First-principles data

Formula & Symmetry & Functional & Mean distance between the bismuth site and the 6 closest atoms [angstrom] \\
\hline
TaNbAsBi & Pc, #7 & DFT (r2SCAN) & 2.800 \\